Compound	Symmetry	Theory	Result
GaAg₂NaCl₆	R3	PBEsol	static dielectric constant ε0 10.2
Hg₂Cd₂SSe₃	Pm	r²SCAN-L	atomic volume 28.9 Å³ per atom
Al₄SbPBi₂	I-4	r2SCAN	calculated lowest direct band-gap energy E_dir 0.995 eV
Bi₃Sr₆I₂Br	C2/m	PBEsol	calculated electronic band gap 0.79 eV